Mg₄Zn₃O₇ in R3, neutral vacancy on the oxygen sublattice (VO) (site 1 of 3), 28-site supercell, all Δμ = 0 relative to the elemental phases
functional: optB88-vdW
remark: doubtful: it includes the strain energy of another functional's geometry
formation energy E_f: 6.12 eV

Ru₂Ir₉Co in P4/mmm, rhodium on the cobalt site (RhCo), 1 of 4 replaced
functional: DFT-PBEsol
remark: doubtful
cell spin magnetic moment: 2.354 Bohr magnetons
maximum local spin moment: 0.974 Bohr magnetons

BaPd₆Si₄ in P-6m2, gallium on the silicon site (GaSi) (8-fold site), 1 of 12 replaced
functional: DFT-PBEsol
average DOS within approximately ±0.4 eV of the Fermi level: 0.418 states/eV per atom

Nb₂Sn₃S₇Se₃ in Cm, atomically thin sheet, 2-layer
functional: SG4
E_vac − E_VBM: 5.43 eV

(010)-oriented Li₂TaO₃ surface in C2/m, 4.4 Å thick film
functional: DFT-PBEsol
surface energy σ: 2.03 J/m^2

Zr10Ga6N in P-31m, (11-20) surface, 8.1 Å film
functional: DFT-PBEsol
electron work function: 4.29 eV

(101)-oriented Ba₄Sr₄Ca₅ surface in I4/m, 5.5 Å thick film
functional: DFT-HSE06
remark: doubtful: it includes the strain energy of another functional's geometry
surface energy σ: 0.38 J/m^2

Y₃PdIn₅ in P-62m
functional: DFT-PBEsol
cell volume per atom: 23.3 A^3/atom

Ag₂CO₃ in P-6, indium on the carbon site (InC) (site 3 of 3), 1 of 6 replaced
functional: DFT-PBEsol
cell spin magnetic moment: 0.941 Bohr magnetons
maximum local spin moment: 0.064 Bohr magnetons

Ta₈Zn in I4/mmm, neutral oxygen interstitial (Oᵢ), 27-atom supercell
functional: SOGGA
average DOS within approximately ±0.4 eV of the Fermi level: 0.856 states/eV per atom

VNi₅ in Cmmm, neutral vacancy on the vanadium sublattice (v_V), 36-atom supercell
functional: SCAN+rVV10
average DOS within approximately ±0.4 eV of the Fermi level: 1.213 states/eV per atom

CsLaIn₂I₆ in R3
functional: DFT-HSE06
calculated largest energy gap near the Fermi level: 3.157 eV
calculated highest occupied to lowest unoccupied eigenvalue gap: 3.157 eV

CaNiCu₄ in P-6m2, neutral native nickel interstitial (Niᵢ), 36-site supercell, all Δμ = 0 relative to the elemental phases
functional: DFT-HSE06
remark: doubtful: it includes the strain energy of another functional's geometry
formation energy E_f: 1.72 eV

TiCoNiGa in F-43m, tungsten on the titanium site (WTi), 1 of 8 replaced
functional: DFT-r2SCAN
cell parameter a: 5.852 angstrom
mean distance between the dopant and its 8 nearest neighbours: 2.521 angstrom
relative change in volume per atom: 0.375 %

CaNiAgGe in P4/nmm, silicon on the germanium site (SiGe), 1 of 8 replaced
functional: GAM
remark: doubtful: it includes the strain energy of another functional's geometry
substitution energy: -0.26 eV

TiMoS₂Se₂ in Pm, neutral vacancy on the sulfur sublattice (VS) (site 2 of 4), 24-site supercell, all Δμ = 0 relative to the elemental phases
functional: DFT-HSE06
remark: doubtful: it includes the strain energy of another functional's geometry
formation energy E_f: 3.57 eV

PtCu2 in P-3m1, (11-20) surface, 5.3 Å film
functional: DFT-r2SCAN
mean distance to the closest neighbouring atom: 2.485 angstrom
vertical distance between the film's topmost and bottommost nuclei: 4.036 angstrom
closest atom–atom distance: 2.409 angstrom

NbTe2 in P63/mmc
functional: HISS
average DOS within approximately ±0.4 eV of the Fermi level: 0.539 states/eV per atom

(101)-oriented La₃Ta₂N₆ surface in I4/mmm, 4.0 Å thick film
functional: DFT-r2SCAN
average DOS within approximately ±0.2 eV of the Fermi level: 0.483 states/eV per atom

ordered Hg₀.₂Zn₀.₈S₀.₄Te₀.₆ in R3m, neutral antisite tellurium on the mercury sublattice (TeHg), 40-atom supercell
functional: optB86b-vdW
calculated highest occupied to lowest unoccupied eigenvalue gap: 0.000 eV

(100)-oriented RuIr₂Co surface in I4/mmm, 7.5 Å thick film
functional: vdW-DF2
remark: doubtful: the cells may be in different spin or electronic states, so their differences needn't come from the stated change
spin polarization near the Fermi level: -2.02 %
maximum local spin moment: 1.140 Bohr magnetons

ordered TaW₀.₅Mo₀.₅S₄ in P3m1, selenium on the sulfur site (SeS) (site 6 of 8), 1 of 32 replaced
functional: r2SCAN+rVV10
average DOS within approximately ±0.4 eV of the Fermi level: 0.316 states/eV per atom

Pb₂CdS₂Se in I4/mmm, bismuth on the lead site (BiPb), 1 of 10 replaced
functional: BEEF-vdW
average DOS within approximately ±0.4 eV of the Fermi level: 0.158 states/eV per atom

Ta₂WCu, (110) thin film, ~9 Å thick, outermost Cu replaced by Rh
functional: DFT-HSE06
calculated band gap: 0.00 eV

(001)-oriented Pd₅Se₂ surface in C2/c, 13.6 Å thick film
functional: MACE-MPA-0 (machine-learned potential)
surface energy σ: 0.64 J/m^2

MgSn₄Se₅ in C2/m, gallium on the tin site (GaSn) (site 2 of 2), 1 of 12 replaced
functional: DFT-HSE06
remark: doubtful: a reported test of magnetic order or of stability may not show what is said of it
substitution energy: 0.27 eV

M'-YTaO4 in P2/c, Sn substituting for Ta, 1 in 4
functional: GAM
cell spin magnetic moment: 1 Bohr magnetons
maximum local spin moment: 0.246 Bohr magnetons

(100)-oriented BaSr₄Ca₈ surface in C2/m, 12.6 Å thick film
functional: DFT-PBEsol
electron work function: 2.70 eV

(100)-oriented CuTa₂O₆ surface in P-1, 7.3 Å thick film
functional: r2SCAN+rVV10
remark: not the ground state
maximum local spin moment: 0.693 Bohr magnetons

Fe5Ni6Ga in C2/m
functional: DFT-r2SCAN
formation energy per atom: -0.14 eV atom⁻¹

CsTlIn2I4 in P2/m, Rb substituting for Cs, 1 in 4
functional: DFT-HSE06
calculated largest energy gap near the Fermi level: 2.770 eV
calculated highest occupied to lowest unoccupied eigenvalue gap: 2.770 eV

Mg₄RhCu₃ in P4/mmm, neutral antisite magnesium on the copper sublattice (MgCu) (site 1 of 3), 32-site supercell, all Δμ = 0 relative to the elemental phases
functional: DFT-PBEsol
formation energy E_f: 0.36 eV